the gas-phase reaction RuBr3 → RuBr2 + Br
functional: a collision-limit estimate on CCSD(T)//PBE0-D3(BJ)
remark: not checked against measurements; spin-orbit coupling is treated only roughly; the program warned about an electronic state
log10 of an upper bound on the high-pressure rate constant in s⁻¹ (200 °C): -6.0
log10 of an upper bound on the high-pressure rate constant in s⁻¹ (300 °C): -2.3
log10 of an upper bound on the high-pressure rate constant in s⁻¹ (400 °C): 0.3

the gas-phase reaction In(NMe2)3 → In(NMe2)2 + NMe2
functional: a collision-limit estimate on PBE0-D3(BJ)
remark: not checked against measurements
log10 of an upper bound on the high-pressure rate constant in s⁻¹ (200 °C): -2.5
log10 of an upper bound on the high-pressure rate constant in s⁻¹ (300 °C): 1.5

gas-phase reaction Cu(acac)(NCMe) → Cu(acac) + MeCN, NCMe: acetonitrile, acac: acetylacetonato
functional: a collision-limit estimate on r2SCAN-D4//PBE0-D3(BJ)
remark: not checked against measurements
log10 of an upper bound on the high-pressure rate constant in s⁻¹ (200 °C): 0.6

gas-phase reaction MoCl5(NCMe) → MoCl5 + MeCN, NCMe: acetonitrile
functional: a collision-limit estimate on PBE0-D3(BJ)
remark: not checked against measurements
log10 of an upper bound on the high-pressure rate constant in s⁻¹ (200 °C): 10.5
log10 of an upper bound on the high-pressure rate constant in s⁻¹ (300 °C): 11.7
log10 of an upper bound on the high-pressure rate constant in s⁻¹ (400 °C): 12.5

gas-phase reaction [Y(OMe)3]2 → 2 Y(OMe)3
functional: a collision-limit estimate on r2SCAN-D4//PBE0-D3(BJ)
remark: not checked against measurements
log10 of an upper bound on the high-pressure rate constant in s⁻¹ (200 °C): -7.5
log10 of an upper bound on the high-pressure rate constant in s⁻¹ (300 °C): -2.7
log10 of an upper bound on the high-pressure rate constant in s⁻¹ (400 °C): 0.6

gas-phase reaction LaCp2(OiPr) → LaCp2 + OiPr
functional: a collision-limit estimate on r2SCAN-D4//PBE0-D3(BJ)
remark: not checked against measurements
log10 of an upper bound on the high-pressure rate constant in s⁻¹ (200 °C): -31.0
log10 of an upper bound on the high-pressure rate constant in s⁻¹ (300 °C): -22.2
log10 of an upper bound on the high-pressure rate constant in s⁻¹ (400 °C): -16.0

gas-phase reaction GaCl3(py) → GaCl3 + pyridine, py: pyridine
functional: a collision-limit estimate on CCSD(T)//PBE0-D3(BJ)
remark: not checked against measurements
log10 of an upper bound on the high-pressure rate constant in s⁻¹ (200 °C): 1.9

the gas-phase reaction ZrF(OMe)3 → ZrF(OMe)2 + OMe
functional: a collision-limit estimate on r2SCAN-D4//PBE0-D3(BJ)
remark: not checked against measurements
log10 of an upper bound on the high-pressure rate constant in s⁻¹ (200 °C): -30.3
log10 of an upper bound on the high-pressure rate constant in s⁻¹ (300 °C): -21.6
log10 of an upper bound on the high-pressure rate constant in s⁻¹ (400 °C): -15.4

the gas-phase reaction Ti(NHtBu)(OMe)3 → Ti(OMe)3 + NHtBu
functional: a collision-limit estimate on ωB97M-V//PBE0-D3(BJ)
remark: not checked against measurements
log10 of an upper bound on the high-pressure rate constant in s⁻¹ (200 °C): -13.3
log10 of an upper bound on the high-pressure rate constant in s⁻¹ (300 °C): -7.3
log10 of an upper bound on the high-pressure rate constant in s⁻¹ (400 °C): -3.2

the gas-phase reaction Ti(nPr)(OMe)3 → Ti(OMe)3 + nPr
functional: a collision-limit estimate on ωB97M(2)//PBE0-D3(BJ)
remark: not checked against measurements
log10 of an upper bound on the high-pressure rate constant in s⁻¹ (200 °C): -4.7
log10 of an upper bound on the high-pressure rate constant in s⁻¹ (300 °C): -0.3
log10 of an upper bound on the high-pressure rate constant in s⁻¹ (400 °C): 2.8

gas-phase reaction In(SiH3)Cl2 → InCl2 + SiH3
functional: a collision-limit estimate on PBE0-D3(BJ)
remark: not checked against measurements
log10 of an upper bound on the high-pressure rate constant in s⁻¹ (200 °C): -9.6
log10 of an upper bound on the high-pressure rate constant in s⁻¹ (300 °C): -4.8
log10 of an upper bound on the high-pressure rate constant in s⁻¹ (400 °C): -1.4

gas-phase reaction TaF5(NMe3) → TaF5 + NMe3
functional: a collision-limit estimate on ωB97M-V//PBE0-D3(BJ)
remark: not checked against measurements
log10 of an upper bound on the high-pressure rate constant in s⁻¹ (200 °C): 2.8

gas-phase reaction LaCp2Br → LaCp2 + Br
functional: a collision-limit estimate on CCSD(T)//PBE0-D3(BJ)
remark: not checked against measurements; a large T1 diagnostic
log10 of an upper bound on the high-pressure rate constant in s⁻¹ (200 °C): -35.2
log10 of an upper bound on the high-pressure rate constant in s⁻¹ (300 °C): -26.1
log10 of an upper bound on the high-pressure rate constant in s⁻¹ (400 °C): -19.7

gas-phase reaction Ta(CF3)F4 → Ta(CF3)F3 + F
functional: a collision-limit estimate on ωB97M-V//PBE0-D3(BJ)
remark: not checked against measurements
log10 of an upper bound on the high-pressure rate constant in s⁻¹ (200 °C): -45.6
log10 of an upper bound on the high-pressure rate constant in s⁻¹ (300 °C): -34.6
log10 of an upper bound on the high-pressure rate constant in s⁻¹ (400 °C): -27.0

the gas-phase reaction Rh(C5Me5)(chd) → Rh(chd) + C5Me5, chd: 1,3-cyclohexadiene
functional: a collision-limit estimate on ωB97M-V//PBE0-D3(BJ)
remark: not checked against measurements; unsure, as CCSD(T) disagrees; a structure keeps a stray imaginary mode
log10 of an upper bound on the high-pressure rate constant in s⁻¹ (200 °C): -26.0
log10 of an upper bound on the high-pressure rate constant in s⁻¹ (300 °C): -17.8
log10 of an upper bound on the high-pressure rate constant in s⁻¹ (400 °C): -12.1

gas-phase reaction HfMe(OMe)3 → Hf(OMe)3 + Me
functional: a collision-limit estimate on CCSD(T)//PBE0-D3(BJ)
remark: not checked against measurements
log10 of an upper bound on the high-pressure rate constant in s⁻¹ (200 °C): -16.4
log10 of an upper bound on the high-pressure rate constant in s⁻¹ (300 °C): -10.3
log10 of an upper bound on the high-pressure rate constant in s⁻¹ (400 °C): -5.9

gas-phase reaction LaCp2(OEt) → LaCp2 + OEt
functional: a collision-limit estimate on ωB97M-V//PBE0-D3(BJ)
remark: not checked against measurements
log10 of an upper bound on the high-pressure rate constant in s⁻¹ (200 °C): -33.1
log10 of an upper bound on the high-pressure rate constant in s⁻¹ (300 °C): -23.9
log10 of an upper bound on the high-pressure rate constant in s⁻¹ (400 °C): -17.4

gas-phase reaction GaCl2(NSi2H6) → GaCl2 + NSi2H6, NSi2H6: disilylamido
functional: a collision-limit estimate on r2SCAN-D4//PBE0-D3(BJ)
remark: not checked against measurements
log10 of an upper bound on the high-pressure rate constant in s⁻¹ (400 °C): -7.4

the gas-phase reaction Mo(CO)5(PF3) → Mo(CO)4(PF3) + CO
functional: a collision-limit estimate on PBE0-D3(BJ)
remark: not checked against measurements
log10 of an upper bound on the high-pressure rate constant in s⁻¹ (200 °C): -0.9
log10 of an upper bound on the high-pressure rate constant in s⁻¹ (300 °C): 2.4
log10 of an upper bound on the high-pressure rate constant in s⁻¹ (400 °C): 4.8

gas-phase reaction VEtCl3 → VCl3 + Et
functional: a collision-limit estimate on CCSD(T)//PBE0-D3(BJ)
remark: not checked against measurements; the program warned about an electronic state
log10 of an upper bound on the high-pressure rate constant in s⁻¹ (200 °C): -0.7
log10 of an upper bound on the high-pressure rate constant in s⁻¹ (300 °C): 2.8
log10 of an upper bound on the high-pressure rate constant in s⁻¹ (400 °C): 5.2

gas-phase reaction [Ca(NH2)2]2 → 2 Ca(NH2)2
functional: a collision-limit estimate on ωB97M-V//PBE0-D3(BJ)
remark: not checked against measurements
log10 of an upper bound on the high-pressure rate constant in s⁻¹ (200 °C): -13.3
log10 of an upper bound on the high-pressure rate constant in s⁻¹ (300 °C): -7.7
log10 of an upper bound on the high-pressure rate constant in s⁻¹ (400 °C): -3.8

the gas-phase reaction TiBr(OMe)3 → TiBr(OMe)2 + OMe
functional: a collision-limit estimate on CCSD(T)//PBE0-D3(BJ)
remark: not checked against measurements
log10 of an upper bound on the high-pressure rate constant in s⁻¹ (200 °C): -24.8
log10 of an upper bound on the high-pressure rate constant in s⁻¹ (300 °C): -17.1
log10 of an upper bound on the high-pressure rate constant in s⁻¹ (400 °C): -11.6

gas-phase reaction AlF3(py) → AlF3 + pyridine, py: pyridine
functional: a collision-limit estimate on PBE0-D3(BJ)
remark: not checked against measurements
log10 of an upper bound on the high-pressure rate constant in s⁻¹ (200 °C): -1.8
log10 of an upper bound on the high-pressure rate constant in s⁻¹ (300 °C): 1.7

gas-phase reaction Mo(CO)5(NCMe) → Mo(CO)4(NCMe) + CO, NCMe: acetonitrile
functional: a collision-limit estimate on ωB97M(2)//PBE0-D3(BJ)
remark: not checked against measurements
log10 of an upper bound on the high-pressure rate constant in s⁻¹ (200 °C): 1.3
log10 of an upper bound on the high-pressure rate constant in s⁻¹ (300 °C): 4.2
log10 of an upper bound on the high-pressure rate constant in s⁻¹ (400 °C): 6.3